Calculated properties

| crystal | system | theory | remark | result |
|---|---|---|---|---|
| O-deficient site (V_O) with added N close to the a-ZrO₂/a-Al₂O₃ interface | distance from interface 1 into the amorphous Al₂O₃: 0.1 Å | TASK | one site in one model; the glass itself may hold the carrier; the passivant doesn't stay bonded at the defect; a nearby site is lower; a lower state of another sort isn't counted; includes a wider rearrangement of the stack; an unsure charge correction; its depth differs with its charge; the same calculation in HSE06 missed its lab check | +5/+4 trap level above the valence band edge of amorphous ZrO₂ 0.63 eV |
| a-ZrO₂/a-SiO₂ interface with a nearby oxygen vacancy | at a depth of 2.7 Å in amorphous SiO₂ from interface 2, 2-fold coordinated by Si | HSE06 | one site in one model; a metastable level; not converged with the cell's size; this method missed its lab check | +2/+1 trap level above the valence band edge of amorphous ZrO₂ 3.58 eV; EC − Et (+2/+1, a-ZrO₂) 1.49 eV; +2/+1 trap level above the valence band edge of amorphous SiO₂ 4.06 eV; EC − Et (+2/+1, a-SiO₂) 3.41 eV; +1/0 trap level above the valence band edge of amorphous ZrO₂ 2.39 eV; EC − Et (+1/0, a-ZrO₂) 2.67 eV |